First-principles data

HfPbBi (space group Fddd) | r2SCAN meta-GGA | shear modulus: 27 GPa | Young's modulus: 71 GPa
V2WSi (space group P42/mmc) | r2SCAN meta-GGA | shear modulus: 137 GPa | Young's modulus: 346 GPa
Mg4Sb2O9 (space group P-3c1) | r2SCAN meta-GGA | shear modulus: 91 GPa | Young's modulus: 229 GPa
cubic As1 Cu1 Te1 (space group P2_13, #198) | r2SCAN meta-GGA | shear modulus: 13 GPa | Young's modulus: 36 GPa
tetragonal Al2 Ba1 C2 (space group I4/mmm, #139) | r2SCAN meta-GGA | shear modulus: 65 GPa | Young's modulus: 160 GPa
tetragonal Ge1 Sc1 Te1 (space group P4/nmm, #129) | r2SCAN+rVV10 | shear modulus: 45 GPa | Young's modulus: 111 GPa
hexagonal Cs1 F12 Mg2 Rb3 V2 (space group P6_3/mmc, #194) | r2SCAN+U | shear modulus: 20 GPa | Young's modulus: 51 GPa
triclinic Li2 S16 Si4 V7 (space group P1, #1) | r2SCAN+rVV10 | shear modulus: 36 GPa | Young's modulus: 92 GPa
LiVO3 (space group Pnma) | r2SCAN meta-GGA | shear modulus: 30 GPa | Young's modulus: 77 GPa
sudburyite (PdSb) (space group P63/mmc) | r2SCAN meta-GGA | shear modulus: 33 GPa | Young's modulus: 91 GPa
triclinic Ag1 Ir1 O3 (space group P-1, #2) | r2SCAN meta-GGA | shear modulus: 21 GPa | Young's modulus: 59 GPa
orthorhombic Ca1 Mg7 Sc1 Sn1 (space group Amm2, #38) | r2SCAN meta-GGA | shear modulus: 16 GPa | Young's modulus: 43 GPa
CdI2-type TiTe2 | r2SCAN+D4 | shear modulus: 18 GPa | Young's modulus: 45 GPa
tetragonal Ga1 Na1 S4 Y4 (space group I4/m, #87) | GGA-PBEsol | shear modulus: 39 GPa | Young's modulus: 99 GPa
rhombohedral La2 Mg1 Ni1 O6 (space group R-3, #148) | r2SCAN meta-GGA | shear modulus: 76 GPa | Young's modulus: 198 GPa
orthorhombic perovskite ZnGeO3 | r2SCAN meta-GGA | shear modulus: 117 GPa | Young's modulus: 302 GPa
orthorhombic Ca3 Ge5 Lu2 (space group Pbcm, #57) | r2SCAN meta-GGA | shear modulus: 46 GPa | Young's modulus: 111 GPa
cubic Po1 Pt1 Sb1 (space group P2_13, #198) | r2SCAN meta-GGA | shear modulus: 39 GPa | Young's modulus: 102 GPa
cubic As4 Ga3 Na3 O12 (space group I-43d, #220) | r2SCAN meta-GGA | shear modulus: 16 GPa | Young's modulus: 44 GPa
orthorhombic B8 Hg2 Sc5 (space group Immm, #71) | r2SCAN meta-GGA | shear modulus: 111 GPa | Young's modulus: 263 GPa
monoclinic Co2 La1 Si2 (space group P2_1/c, #14) | r2SCAN meta-GGA | shear modulus: 51 GPa | Young's modulus: 134 GPa
monoclinic La1 O6 Sb1 Ti1 (space group P2/m, #10) | r2SCAN meta-GGA | shear modulus: 47 GPa | Young's modulus: 126 GPa
L12 ErPt3 | r2SCAN meta-GGA | shear modulus: 82 GPa | Young's modulus: 217 GPa
Ca2HfO4 (space group Pbca) | r2SCAN meta-GGA | shear modulus: 67 GPa | Young's modulus: 173 GPa
monoclinic Al2 Cu1 H1 O4 (space group Cm, #8) | r2SCAN+D4 | shear modulus: 73 GPa | Young's modulus: 183 GPa
rhombohedral Nb3 O6 Sc1 (space group R-3, #148) | r2SCAN meta-GGA | shear modulus: 60 GPa | Young's modulus: 158 GPa
orthorhombic P1 Pd1 S1 (space group Pbcn, #60) | r2SCAN+rVV10 | shear modulus: 33 GPa | Young's modulus: 85 GPa
cubic Bi1 Cu3 Ni4 O12 (space group Im-3, #204) | r2SCAN+rVV10 | shear modulus: 98 GPa | Young's modulus: 257 GPa
ZrTeO4 (space group P21/c) | r2SCAN meta-GGA | shear modulus: 25 GPa | Young's modulus: 63 GPa
trigonal Ge3 Mn2 O18 Sr6 Ti1 (space group P3m1, #156) | r2SCAN meta-GGA | shear modulus: 129 GPa | Young's modulus: 316 GPa
CrBO3 (space group R-3c) | r2SCAN meta-GGA | shear modulus: 125 GPa | Young's modulus: 314 GPa
tetragonal Co10 Mg1 Si5 Zn4 (space group P4/mmm, #123) | r2SCAN meta-GGA | shear modulus: 105 GPa | Young's modulus: 264 GPa